[HSE06-D3(BJ)//r2SCAN+rVV10] methylated amorphous SiO2 (a model of SiOCH), with 2.8 Si-CH3 and 1.4 OH per nm², Si(NCO)4 adsorbed, 1.45 nm² cell (remark: not checked against measurements; one patch of a glass that a learned potential made; the slab may have a lower form): E_ads of the molecule (negative = bound) = -0.95 eV
[ωB97M-V//r2SCAN+rVV10] bare amorphous HfO₂ substrate, tricarbonyl(trimethylenemethane)ruthenium adsorbed, lateral cell area: 1.19 nm² (remark: not checked against measurements; one patch of a glass that a learned potential made; the adsorbed molecule has a nearly broken bond): E_ads of the molecule (negative = bound) = -1.16 eV